First-principles data

compound  space group  system  theory  remark  result
rutile-type tungsten dioxide(100) slab  -  12.5 Å slab  revPBE  -  density of states within about 0.2 eV of the Fermi energy 0.295 states/eV per atom
hexagonal close-packed zirconium(101̄1) slab  -  19.7 Å slab  DFT (r2SCAN)  -  density of states within about 0.2 eV of the Fermi energy 1.128 states/eV per atom
Pb₂W(0001) slab  P6₂22  12.7 Å slab  DFT (PBE)  -  density of states within about 0.2 eV of the Fermi energy 0.815 states/eV per atom
ordered PtGe₀.₅Si₀.₅(100) slab  Pmma  9.8 Å slab  rev-vdW-DF2  -  density of states within about 0.2 eV of the Fermi energy 0.182 states/eV per atom
ordered W₀.₅Mo₀.₅Si₂(110) slab  P4/mmm  9.1 Å slab  DFT (PBE)  -  density of states within about 0.2 eV of the Fermi energy 0.480 states/eV per atom
Ni₃Te₂(010) slab  P2₁/m  5.6 Å slab  DFT (r2SCAN)  -  density of states within about 0.2 eV of the Fermi energy 0.779 states/eV per atom
rock-salt yttrium bismuthide(001) slab  -  15.6 Å slab  DFT (PBE)  -  density of states within about 0.2 eV of the Fermi energy 0.134 states/eV per atom
Al₃Ru₂(001) slab  I4/mmm  14.4 Å slab  DFT (PBE)  doubtful  density of states within about 0.2 eV of the Fermi energy 0.210 states/eV per atom
rock-salt InN  Fm-3m  (110) surface, 11.5 Å film  DFT-LDA  -  density of states within about 0.2 eV of the Fermi energy 0.178 states/eV per atom
NbWS4  Pm  sheet, 2 layers  LDA+SOC  -  density of states within about 0.2 eV of the Fermi energy 0.482 states/eV per atom
TaSiAs  P4/nmm  -  DFT (PBEsol)  -  density of states within about 0.2 eV of the Fermi energy 0.243 states/eV per atom
L10 FeNi(110) slab  -  10.5 Å slab  DFT (r2SCAN)  -  density of states within about 0.2 eV of the Fermi energy 0.740 states/eV per atom; spin polarisation near the Fermi level -66.75 %; largest atomic spin magnetic moment 3.133 μB
Fe₂AsCl  P4mm  two-dimensional (2D) nanosheet, layer number N = 1  PBE+D3(BJ)  -  density of states within about 0.2 eV of the Fermi energy 0.410 states/eV per atom; spin polarisation near the Fermi level 43.35 %; largest atomic spin magnetic moment 2.344 μB
α-titanium  -  -  DFT (PBEsol)  -  density of states within about 0.2 eV of the Fermi energy 1.065 states/eV per atom; Fermi velocity averaged over the Fermi surface 2.750 10⁵ m/s
GaRu₃(100) slab  I4/mmm  7.4 Å slab  r2SCAN+rVV10  -  density of states within about 0.2 eV of the Fermi energy 1.359 states/eV per atom
MnP-type palladium monosilicide(100) slab  Pnma  8.4 Å slab  DFT (PBE)  -  density of states within about 0.2 eV of the Fermi energy 0.377 states/eV per atom